Computed values

r²SCAN+rVV10 gives tetragonal AlGaTe5 (I-4) a net moment of 0.00 μB/atom.
r²SCAN+rVV10 gives hexagonal Th2BaSi6 (P6/mmm) a net moment of 0.00 μB/atom.